First-principles data

| Formula | Case | Functional | Remark | Majority-spin V d level centre in the valence band, measured from the valence-band maximum [eV] | Bottom of the majority-spin V d level in the valence band (above the valence band edge) [eV] | Upper bound of the majority-spin V d resonance in the valence band relative to the VBM [eV] | Filling of the majority-spin V d level in the valence band [%] | Share on V of the majority-spin V d level in the valence band [%] |
|---|---|---|---|---|---|---|---|---|
| V-substituted Si (Fd-3m, dopant site fraction 3.12%, dopant density 1.5×10²¹ cm⁻³) | without spin-orbit coupling, periodic arrangement of neutral dopant atoms, undoped bulk r2SCAN cell dimensions | TASK on r2SCAN geometries | not checked against measurements; its carriers are neither clearly free nor bound; the valence band edge is ill-defined | -0.81 | -2.05 | -0.28 | 100 | 57 |